Calculated properties

PBEsol on HSE06 geometries gives Al on Ti's site in rutile TiO2 (P42/mnm) (charge 0, spin 1/2, about C1 symmetry) a spin population summed over all Al atoms of 0.00 electrons, a spin population summed over all O atoms of 1.09 electrons and a spin population summed over all Ti atoms of -0.09 electrons.